Simulation summary

HISS gives the (Si_{Hf} + Nb_{Hf}) complex in baddeleyite-type hafnium oxide (total magnetic moment 1 μB for q = +2 and 0 μB for q = +1) (remark: the same atoms are lower as another defect; such values missed their lab check) an emission width at 0 K (electron capture at charge +2) of 0.60 eV. r2SCAN meta-GGA gives the (V_{C} + Ge_{Si}) complex in 4H-silicon carbide (Si_h–C_k site pair, total magnetization 1 μ_B (q = -1) and 0 μ_B (q = -2)) (remark: such values missed their lab check) an emission width at 0 K (hole capture at charge -2) of 0.33 eV.